Computed values

At the DFT-HSE06 level, orthorhombic GaAlPAs [Pmm2, no. 25] shows a calculated largest spacing between adjacent energy levels near the Fermi level of 1.909 eV and a calculated ε(lowest unoccupied) − ε(highest occupied) of 1.909 eV. According to DFT-r2SCAN, Zn replacing Mg in tetragonal MgRh2Si [P4/mmm, no. 123] (1 of 8 replaced) has an a-axis lattice constant of 2.912 Å, a unit cell dimension c of 6.398 Å, an average of the 14 shortest interatomic distances from the doping site of 2.845 Å and a volumetric strain based on volume per atom of -0.473 %. According to r2SCAN+D3(BJ), a sheet of Cu2VS4 [P-42m] (1 layer) has a vacuum work function of 6.16 eV. At the DFT-r2SCAN level, a (110) slab of tetragonal Fe3Co3Ni [I4mm, no. 107] (8.7 Å thick film) shows a magnetization M of 2.14 μ_B/atom. At the DFT-PBEsol level, a (10-10) slab of trigonal LaScPt2Ge2 [P-3m1, no. 164] (7.6 Å thick film) shows a mean NN distance of 2.630 Å, an extent of the slab's atomic coordinates along the surface normal of 6.274 Å and a minimum nearest-neighbour distance of 2.428 Å. According to DFT-PBEsol, As replacing Bi in monoclinic AuInBi [C2/m, no. 12] (1 of 8 replaced) has a ΔE_sub of 0.48 eV. According to DFT-r2SCAN, Ti2Ga5 [P4/mbm] has an a-axis lattice constant of 9.106 Å and a unit cell dimension c of 2.771 Å. According to DFT-HSE06, Cs2KCrBr6 [Fm-3m] has a calculated band gap Eg of 2.98 eV.